First-principles data

With optB86b-vdW on r²SCAN geometries, we obtain for dissolved Ca in NiSi2 (space group Fm-3m) (rich limits set by the pure elements or spontaneous vacancies, ignoring other compounds) (remark: the same calculation in r2SCAN missed its lab check) an equilibrium activation energy of diffusion by Si vacancies, from its most stable site (Ni-rich) of 0.77 eV and an equilibrium activation energy of diffusion by Si vacancies, from its most stable site (Si-rich) of 1.26 eV.

Calculations on dissolved Be in RuSi (space group Pm-3m) (rich limits set by the pure elements or spontaneous vacancies, ignoring other compounds) with RPBE on r²SCAN geometries (remark: the same calculation in r2SCAN missed its lab check; may not be converged with the cell's size; this route is in doubt) yield an equilibrium activation energy of diffusion by Si vacancies, from its most stable site (Ru-rich) of 2.09 eV and an equilibrium activation energy of diffusion by Si vacancies, from its most stable site (Si-rich) of 2.56 eV.